First-principles data

Task: estimate the r²SCAN result for Cs2KRbSe6 (space group Cm) (on the lattice of Cs2KRbTe6).
Answer: mean distance to the nearest neighbour 2.851 Å and mean distance from the Se site to its first shell of neighbours 2.384 Å

Task: estimate the r²SCAN result for Ta3RhFe2Al3 (space group P-62m) (on the lattice of Hf3RhFe2Al3).
Answer: mean distance to the nearest neighbour 2.595 Å and mean distance from the Ta site to its 11 nearest neighbours 2.850 Å

Task: estimate the r²SCAN+D3(BJ) result for C3H7NO2Se (space group P212121) (cell parameters taken from C3H7NO2S).
Answer: mean distance to the nearest neighbour 1.165 Å and mean distance from the Se site to its first shell of neighbours 1.487 Å

Task: estimate the GGA-PBEsol result for Mg2GdCu (space group I4/mmm) (cell parameters taken from Mg2GdAg).
Answer: mean distance to the nearest neighbour 3.027 Å and mean distance from the Cu site to its 8 nearest neighbours 3.027 Å

Task: estimate the r²SCAN result for In2Al4As3Bi3 (space group P3m1) (cell parameters taken from In2Al4As3Sb3).
Answer: mean distance to the nearest neighbour 2.586 Å and mean distance from the Bi site to its 4 nearest neighbours 2.699 Å

Q: What does r²SCAN give for CaTi2O4 (space group Cmcm) (biaxially strained by +1% in the (001) plane, cell otherwise fixed)?
A: The mean distance to the nearest neighbour is 2.056 Å, the shortest distance from Ti to its first shell of neighbours is 1.973 Å and the longest distance from Ti to its first shell of neighbours is 2.139 Å.

Q: What does r²SCAN give for ordered HgSe0.25S0.75 (space group Cmmm) (cell parameters taken from Pb4SeS3)?
A: The mean distance to the nearest neighbour is 2.996 Å and the mean distance from the Hg site to its 6 nearest neighbours is 3.014 Å.

Q: What does r²SCAN give for BaSrZrTiO6 (space group F-43m) (+4.5% uniaxial strain along [001], other dimensions held)?
A: The mean distance to the nearest neighbour is 2.185 Å, the shortest distance from Sr to its first shell of neighbours is 2.875 Å and the longest distance from Sr to its first shell of neighbours is 2.940 Å.

Task: estimate the GGA-PBEsol result for Co3Ti2S2 (space group R-3m) (cell parameters taken from Co3Sn2S2).
Answer: mean distance to the nearest neighbour 2.317 Å and mean distance from the Ti site to its first shell of neighbours 2.664 Å

Task: estimate the HSE result for Ba4Sr3MgGe4 (space group Pm) (cell parameters taken from Ba4Sr3MgSi4).
Answer: mean distance to the nearest neighbour 3.212 Å and mean distance from the Ge site to its first shell of neighbours 3.352 Å

Task: estimate the r²SCAN result for ordered SiAs0.5P0.5 (space group Amm2) (cell parameters taken from Ge2AsP).
Answer: mean distance to the nearest neighbour 2.407 Å and mean distance from the Si site to its 5 nearest neighbours 2.568 Å

Q: What does r²SCAN give for stannite-type CZTSe (+2.25% [110]/[001] shear strain)?
A: The mean distance to the nearest neighbour is 2.435 Å, the shortest distance from Se to its first shell of neighbours is 2.405 Å and the longest distance from Se to its first shell of neighbours is 2.594 Å.

Task: estimate the GGA-PBEsol result for MnCo2Ga3 (space group P4/mmm) (cell parameters taken from MnCo2Al3).
Answer: mean distance to the nearest neighbour 2.460 Å and mean distance from the Ga site to its first shell of neighbours 2.608 Å

Task: estimate the GGA-PBEsol result for Ag2FeSiS4 (space group Pc) (UUDD spin arrangement).
Answer: mean distance to the nearest neighbour 2.244 Å

Task: estimate the r²SCAN result for PbGe3 (space group R3m) (on the lattice of SnGe3).
Answer: mean distance to the nearest neighbour 2.510 Å and mean distance from the Pb site to its 4 nearest neighbours 2.633 Å

Q: What does r²SCAN give for TiIr (space group P4/mmm) (+3.6% [001]/[100] shear strain)?
A: The mean distance to the nearest neighbour is 2.669 Å, the shortest distance from Ir to its first shell of neighbours is 2.669 Å and the longest distance from Ir to its first shell of neighbours is 2.920 Å.

Task: estimate the GGA-PBEsol result for MnCoPtAl (space group F-43m) (biaxially strained by +1% in the (110) plane, cell otherwise fixed).
Answer: mean distance to the nearest neighbour 2.567 Å, shortest distance from Al to its first shell of neighbours 2.566 Å and longest distance from Al to its first shell of neighbours 2.588 Å

Task: estimate the r²SCAN result for Sn4PbSe5 (space group I4/m) (uniaxial strain ∥ [100]: +2.4%, transverse dimensions constant).
Answer: mean distance to the nearest neighbour 2.993 Å, shortest distance from Sn to its first shell of neighbours 2.966 Å and longest distance from Sn to its first shell of neighbours 3.160 Å

Task: estimate the HSE result for Ga3Al2P2Sb3 (space group I-4m2) (+3% [110]/[001] shear strain).
Answer: mean distance to the nearest neighbour 2.497 Å, shortest distance from Al to its first shell of neighbours 2.424 Å and longest distance from Al to its first shell of neighbours 2.636 Å

Task: estimate the r²SCAN result for MgLa4Ag2Zn (space group R-3m) (uniaxial strain ∥ [0001]: +1%, transverse dimensions constant).
Answer: mean distance to the nearest neighbour 3.218 Å, shortest distance from Mg to its first shell of neighbours 3.410 Å and longest distance from Mg to its first shell of neighbours 3.682 Å

Q: What does r²SCAN give for Mg2LuSbO6 (space group R3) (on the lattice of Mg2ScSbO6)?
A: The mean distance to the nearest neighbour is 1.993 Å and the mean distance from the Lu site to its 6 nearest neighbours is 2.202 Å.

Task: estimate the r²SCAN result for Fe3Ga2Si4 (space group Cmcm) (cell parameters taken from Fe3Al2Si4).
Answer: mean distance to the nearest neighbour 2.354 Å and mean distance from the Ga site to its 11 nearest neighbours 2.618 Å

Task: estimate the HSE06+D3 result for 3R-molybdenum disulfide (space group R3m) (+1.5% [1-100]/[0001] shear strain).
Answer: mean distance to the nearest neighbour 2.380 Å, shortest distance from Mo to its first shell of neighbours 2.380 Å and longest distance from Mo to its first shell of neighbours 2.382 Å

Task: estimate the r²SCAN result for Ti2Co8Zn3InGa2 (space group I4/mmm) (cell parameters taken from Ti2Rh8Zn3InGa2).
Answer: mean distance to the nearest neighbour 2.590 Å and mean distance from the Co site to its 14 nearest neighbours 2.808 Å

Task: estimate the rev-vdW-DF2 result for MnPdSeS3 (space group Cm) (cell parameters taken from MnNiSeS3).
Answer: mean distance to the nearest neighbour 2.325 Å and mean distance from the Pd site to its 6 nearest neighbours 2.404 Å

Task: estimate the r²SCAN result for PdNi2B (space group Cmcm) (+1% biaxial strain in the (001) plane, other dimensions held).
Answer: mean distance to the nearest neighbour 2.105 Å, shortest distance from Pd to its first shell of neighbours 2.287 Å and longest distance from Pd to its first shell of neighbours 2.682 Å

Q: What does GGA-PBEsol give for dicobalt germanide (Co2Ge) (space group Pnma) (uniaxial strain ∥ [010]: +1.6%, transverse dimensions constant)?
A: The mean distance to the nearest neighbour is 2.358 Å, the shortest distance from Ge to its first shell of neighbours is 2.339 Å and the longest distance from Ge to its first shell of neighbours is 2.626 Å.

Task: estimate the HSE result for NaSnF2Br (space group P21/m) (cell parameters taken from NaSnF2Cl).
Answer: mean distance to the nearest neighbour 2.324 Å and mean distance from the Br site to its 9 nearest neighbours 3.171 Å

Q: What does r²SCAN give for Sn7S6Se (space group R-3) (cell parameters taken from Pb7S6Se)?
A: The mean distance to the nearest neighbour is 2.729 Å and the mean distance from the Sn site to its 6 nearest neighbours is 3.010 Å.

Task: estimate the r²SCAN result for Hg3ZnS2Se2 (space group Cmm2) (uniaxial strain ∥ [100]: -3%, transverse dimensions constant).
Answer: mean distance to the nearest neighbour 2.444 Å, shortest distance from Zn to its first shell of neighbours 2.316 Å and longest distance from Zn to its first shell of neighbours 2.456 Å

Q: What does r²SCAN give for In2AlAs2Sb (space group P-3m1) (biaxially strained by -1.5% in the (0001) plane, cell otherwise fixed)?
A: The mean distance to the nearest neighbour is 2.763 Å, the shortest distance from Al to its first shell of neighbours is 2.651 Å and the longest distance from Al to its first shell of neighbours is 2.651 Å.

Q: What does GGA-PBEsol give for Co3Pb2Al (space group I4/mmm) (cell parameters taken from Co3Ga2Al)?
A: The mean distance to the nearest neighbour is 2.408 Å and the mean distance from the Pb site to its 8 nearest neighbours is 2.474 Å.